Computed values

Pd(111) (clean surface), ordered monolayer of the amine C4H11N (R-NH2 → RNH2*, R = butyl), Γ = 4.36 molecules nm⁻², 2/cell
functional: BEEF-vdW on rev-vdW-DF2 geometries
remark: this kind of calculation missed its lab check; r2SCAN+rVV10's magnetism here may be an artefact; such changes were mostly too negative
work-function modification Δϕ due to the coating: -2.83 eV

HCOOH* dissociation to COOH* + H* on (CH3)3CN/Mo(321) with 3.0 (CH3)3CN species/nm², simulation cell of 1.67 nm² in the surface plane
functional: RPBE//rev-vdW-DF2
remark: not checked against measurements; the layer rearranges into a lower form than its reference; the layer has a lower arrangement that the search missed; the search may have missed a lower arrangement of the layer
reaction energy with each species adsorbed separately: -0.85 eV

clean AlSb(110), reaction P2(g) → P2* (adsorption of a growth species), 1.61 nm² cell
functional: r²SCAN+rVV10
remark: not checked against measurements; includes a rearrangement of the surface
adsorption energy (negative values indicate binding): -1.36 eV

wet-etch step in which aqueous F⁻ breaks the Si-Ge bond of the SiGe cluster model SiF3-Ge(GeH3)3, microsolvated by 3 extra waters, 1 mol/L etchant, associative route
functional: ωB97M-V/SMD//B3LYP-D4
remark: this method missed its lab check; rough, as its top isn't a saddle; ωB97M-V's barriers for Ge and SiGe are far above those from measured etch rates
largest free energy barrier at 25 °C measured from the reactants or any preceding minimum: 31.3 kJ/mol
log₁₀(k_TST/s⁻¹) per bond (25 °C, [etchant] = 1 M): 7.3
log10 of the bimolecular Eyring rate constant per bond (L mol⁻¹ s⁻¹, 25 °C, dilute limit): 7.3

a-In-Zn-O (cation ratio In:Zn = 5:1), O atom (bonded to 4 In; 3.05 Å from the defect) at an O vacancy (charge 0; the missing O was bonded to 3 In; nearest metals In at 1.6 Å, In at 1.7 Å, In at 2.0 Å and In at 3.8 Å)
functional: LAK on r²SCAN geometries
remark: such values missed their lab check; a learned potential made the glass
¹⁷O quadrupole coupling constant (C_Q): 1.55 MHz

Co diffusion along the [1-100] symmetric tilt boundary with a (11-22) boundary plane in hcp Ru
functional: GGA-PBEsol
remark: the same calculation in r2SCAN missed its lab check
energy of substitutional Co relative to the lowest-energy Co configuration there: 0.00 eV
energy of the Co–vacancy pair on the Ru lattice sites above the Co ground-state configuration there: 2.46 eV
energy penalty for Co as an interstitial or interstitialcy relative to its most stable state there: 2.60 eV

the reaction (CH3)3CNH2* → CH3C(CH2)(CH3)NH2* + H* on Rh(111) precovered with 1.9 acac per nm², 1.57 nm² cell, acac: acetylacetonate
functional: RPBE//rev-vdW-DF2
remark: the reactant is unbound in this method, so this means little
E_a from the adsorbed reactant: 0.95 eV

alpha-aluminium oxide, complex formed by a hafnium substitutional on aluminum and a nitrogen substitutional on oxygen (Hf(Al)–N(O)), charge -1, spin 1/2, about C1 symmetry, nucleus: Al with 6 O at 1.85 to 2.00 Å, 3.46 Å from the atom with the most spin
functional: HSE
remark: the isotropic part lacks core polarization
aluminum-27 A-tensor principal value closest to zero: 21.0 MHz
principal ²⁷Al hyperfine coupling of second-largest magnitude: 21.5 MHz
principal ²⁷Al hyperfine coupling of largest magnitude: 25.2 MHz

a-Ga-Zn-O (cation ratio Ga:Zn = 5:1), Ga atom (bonded to 4 O; 3.62 Å from the defect) at an O vacancy holding one H (charge +1; as H on metal; the missing O was bonded to 2 Ga and 1 Zn; nearest metals Ga at 1.6 Å, Zn at 2.3 Å, Ga at 2.8 Å, Ga at 2.8 Å and Ga at 3.2 Å)
functional: r²SCAN
remark: not checked against measurements; a learned potential made the glass; without the cell's charged background, about 0.2 eV higher per unit of positive charge; with the core hole its sign may differ
initial-state gallium 1s core-electron binding energy minus its mean value in the film without defects: 0.23 eV
Ga 1s binding energy shift without final-state effects, relative to the same atom in the absence of the defect: 0.04 eV

[Hf(C9H6NO)(OH)3(H2O)] (solvent: water), distorted octahedral, singlet, ligand bound by 1 phenolic O and 1 ring N; ligand, in any protonation state: 8-hydroxyquinolinate
functional: ωB97M-V/SMD//B3LYP-D4 with no outer waters
HOMO energy level (E_HOMO): -8.047 eV
LUMO energy level (E_LUMO, potentially a diffuse state): 0.039 eV
continuum solvation energy: -141.2 kJ/mol
dipole moment μ: 11.85 D

aluminum nitride (AlN), complex formed by a silicon substitutional on aluminum and a titanium substitutional on aluminum (Si(Al)–Ti(Al)), charge -1, C1 symmetry, local vibrational mode: the only one, mainly a stretch of N-Si
functional: PBEsol at r²SCAN's lattice
harmonic wavenumber ν̃: 937 1/cm

a-In-Ga-O (cation ratio In:Ga = 1:2), O atom (bonded to 2 In and 1 Ga; 3.56 Å from the defect) at an O vacancy (charge 0; the missing O was bonded to 2 In and 1 Ga; nearest metals In at 1.8 Å, Ga at 1.8 Å, In at 2.5 Å, Ga at 3.6 Å and Ga at 3.6 Å)
functional: r²SCAN
remark: not checked against measurements; a learned potential made the glass; with the core hole its sign may differ
initial-state oxygen 1s core-electron binding energy minus its mean value in the film without defects: -0.14 eV
O 1s binding energy shift without final-state effects, relative to the same atom in the absence of the defect: -0.01 eV

zinc-blende aluminium phosphide, vanadium substitutional on aluminum
functional: r²SCAN with HSE06 band edges
remark: such peaks were too low in GaN; this method missed its lab check on levels
luminescence band maximum for radiative capture of an electron by the defect with charge +1: 1.65 eV

aqueous [Pd(C2H3O2)2(H2O)2], square planar, singlet, ligand bound by 2 carboxyl O; ligand, in any protonation state: acetate
functional: ωB97M-V/SMD//B3LYP-D4 with no outer waters
Pd–ligand Wiberg bond order (carboxyl O donor): 0.36
Pd–OH2 Wiberg bond index: 0.33

calcium fluoride (CaF2) in Fm-3m, yttrium substitutional on calcium (Y(Ca)), total spin moment of 1 μB in the 0 charge state and 0 μB in the -1 charge state, with a metastable structure in the 0 charge state
functional: HISS
remark: one charge is never the lowest (negative U); such barriers missed their lab check, and real ones can be far lower
classical electron capture barrier at charge 0 from the configuration coordinate diagram: 0.01 eV
Marcus electron-capture barrier, q = 0: 0.01 eV

silicon (Si), complex formed by an indium substitutional and a sulfur substitutional (In(Si)–S(Si)), charge 0, spin 1/2, about C3v symmetry, nucleus: Si with 3 Si at 2.34 to 2.35 Å and 1 S at 2.39 Å, with the most spin, mean of 3 alike
functional: DD-PBE0 on HSE06 geometries
remark: probably depends on the cell's size; the isotropic part lacks core polarization
²⁹Si isotropic hyperfine coupling constant: -32.1 MHz
²⁹Si dipolar hyperfine coupling T (A∥ = a_iso + 2T): -11.6 MHz

N diffusion along the Σ11 (113)[1-10] symmetric tilt grain boundary in fcc Au
functional: r²SCAN
remark: this method missed its lab check
activation energy Q for diffusion parallel to [1-10], incl. any defect formation: 0.67 eV
activation energy Q for diffusion parallel to [33-2], incl. any defect formation: 0.78 eV
activation energy in the easiest direction minus the bulk value: -0.06 eV
activation energy in the easiest direction minus the bulk value, plus the segregation energy: -0.41 eV

O vacancy with added NH near the interface of amorphous HfO2 on amorphous InGa3Zn2O8, d_int = 0.2 Å (in a-HfO2, from interface #1)
functional: HSE
remark: one site in one model; the passivant doesn't stay bonded at the defect; this method missed its lab check
one third of the trace of the 14N hyperfine tensor A, atom with the most spin, charge state +4: 18.9 MHz

second transition state in the aqueous cleavage of the Ge-O bond of Ge(GeH3)(OH)2-OGeH3 (a cluster model of germanium's native oxide) by HF2⁻, 3 further explicit waters, etchant at 1 mol/L, associative path; at this point: Ge-O breaks and H transfer
functional: ωB97M-V/SMD//B3LYP-D4
Ge-O Wiberg bond order (bond to the leaving group): 0.40
partial charge on the central Ge from IAO population analysis: 1.35 e
IAO charge on the leaving O: -0.87 e

(0001) face of hexagonal-phase La2O3 after hydroxylation, with OH at an areal density of 10.0 nm⁻², N atom (in C9H24HfN3; bonded to 2 C and Hf; accepting an H bond from O; one of 3 alike) of the adsorbed product of the step O-H* + Hf(NEtMe)4 → O-Hf(NEtMe)3* + HNEtMe, adsorbed at an areal density of 0.83/nm²
functional: PBEsol ΔSCF on r²SCAN+rVV10 geometries
remark: not checked against measurements; one of several forms of this termination; the surface is metastable, as it has a lower form; the product may have lower forms; a little less sure, as it converged slowly
ΔBE(N 1s) relative to N bonded to 2 C and 1 Hf in Hf(NEtMe)4(g): -1.56 eV

aqueous-phase Ge–O hydrolysis of GeF3-OSiH3, a cluster mimicking the oxide on SiGe, with H3O⁺ as the acid, microsolvated by 3 extra waters, 1 mol/L etchant, associative route
functional: ωB97M-V/SMD//B3LYP-D4
remark: this method missed its lab check; the change with temperature is unreliable
largest free energy barrier at 80 °C measured from the reactants or any preceding minimum: 54.6 kJ/mol
log₁₀(k_TST/s⁻¹) per bond (80 °C, [etchant] = 1 M): 4.8
largest free energy barrier at 160 °C measured from the reactants or any preceding minimum: 72.5 kJ/mol
log₁₀(k_TST/s⁻¹) per bond (160 °C, [etchant] = 1 M): 4.2

α-quartz germanium oxide, diffusion of the S(O)-V(O) complex, path: the lowest for long-range travel along one line, charge +2
functional: r²SCAN
remark: a rival form or path lies close; depends on the cell's size; it may have changed its form; not checked against measurements
hopping barrier for (001) biaxial strain of +2%: 2.934 eV

fluorinated bixbyite In2O3(111) with 3.4 F/nm², ligand transfer F* + Zn(CH3)2 → CH3* + ZnF(CH3), which hands CH3 to a top In atom (originally bonded to 3 O and 3 F), lateral cell area of 1.78 nm²
functional: ωB97M-V//r²SCAN+rVV10
remark: not checked against measurements; the reagent may bind far more strongly at the surface's O
E_ads before reaction (negative = bound): -0.87 eV

IGZO (InGaZnO4) in P2/m, rhodium substitutional on gallium (Rh(Ga)), Ga and Zn ordered in rows, charge 0, spin 1, about Cs symmetry, nucleus: Ga with 5 O at 1.90 to 2.08 Å, 3.07 Å from the atom with the most spin
functional: HSE
remark: the isotropic part lacks core polarization
gallium-69 contact hyperfine constant: -10.0 MHz
⁶⁹Ga anisotropic hyperfine parameter b (A∥ = a + 2b): 0.46 MHz

a shorted capacitor of tetragonal (P42/nmc) Hf0.5Zr0.5O2 (100) between Ru(0001) electrodes, 8 cation planes thick, ordered alloy, clamped to the polar phase's lattice, pseudocubic indices, fourfold axis in the plane along the polar phase's long axis, hcp Ru strained to fit the film, abrupt single-domain model
functional: PBEsol with a finer k-mesh on r²SCAN+rVV10 geometries
remark: not checked against measurements; the electrode is strained by up to 5.9%
energy relative to the same capacitor with the film in the polar phase: 76 meV per formula unit

near-interface B–H complex (B on the Si site) in Si3N4/Si(001), 0.7 Å on the silicon side of interface no. 1
functional: TASK
remark: one site in one model; a metastable level in HSE06; includes a wider rearrangement of the stack; the same calculation in HSE06 missed its lab check
energy of the -1/-2 charge transition level above the valence-band maximum of silicon: 0.98 eV

beryllium (Be) in P63/mmc, fully relaxed (0001)[1-100] shear deformation
functional: r²SCAN
small-strain shear modulus: 175 GPa

amorphous In-Ga-Zn oxide (In:Ga:Zn = 2:2:1), O atom (neighbours Ga at 1.86 Å (which has 4 O), Ga at 1.87 Å (4 O), In at 2.17 Å (6 O)), defect-free, quenched sample 8, 1 eV broadening, energy scale calibrated to ZnO's measured peak
functional: r²SCAN with half a core hole
remark: not checked against measurements; a learned potential made the glass
X-ray absorption cross-section σ at O K-edge peak 1 of 2: 1.19 Mb
O K-edge absorption cross section at the 2nd of 2 peaks: 1.19 Mb

low-cristobalite SiO2 (101) facet terminated by single silanols at 4.9/nm², C atom (in C4H10BO2; bonded to 3 H and C; one of 2 alike) of the adsorbed product of the step O-H* + B(OEt)3 → O-B(OEt)2* + EtOH, adsorbed at an areal density of 0.61/nm²
functional: PBEsol ΔSCF on r²SCAN+rVV10 geometries
remark: its lab check passed, but had no case like this; the product may have lower forms
C 1s core-level binding energy (CLBE, from the surface's pre-adsorption vacuum level, aligned to one measured peak): 290.28 eV

hydroxylated m-ZrO2(-111) slab with 4.5 bridge-bonded OH per nm² of surface, C atom (bonded to 3 H and N; the lower in binding energy of 2 such) of intact adsorbed 1,3-dimethylimidazol-2-ylidene, adsorbed at an areal density of 0.75/nm²
functional: HSE06 ΔSCF on r²SCAN+rVV10 geometries
remark: its lab check passed, but had no case like this; a bond of the surface opens
C 1s core-level binding energy (CLBE, from the surface's pre-adsorption vacuum level, aligned to one measured peak): 290.94 eV

vacant In site close to the coherent, pseudomorphic In0.5Ga0.5As/InP(001) interface, distance from interface 1 into In0.5Ga0.5As = 8.1 Å, 4 bonds to As
functional: HISS
remark: one site in one model; a metastable level in HSE06; the defect moves or rebonds away from this site; the same calculation in HSE06 missed its lab check
thermodynamic charge-state transition energy (+3/+2) from the valence band top of In0.5Ga0.5As: 0.45 eV
thermodynamic charge-state transition energy (0/-1) from the valence band top of In0.5Ga0.5As: 0.24 eV

bare MgO(100) surface, N atom (bonded to H, C and Si, and to Mg of the surface; one of 2 alike) of intact adsorbed SiH2(NHtBu)2, adsorbed at an areal density of 0.71/nm²
functional: PBEsol ΔSCF on r²SCAN+rVV10 geometries
remark: its lab check passed, but had no case like this
N 1s core-level binding energy (CLBE, from the surface's pre-adsorption vacuum level, aligned to one measured peak): 402.75 eV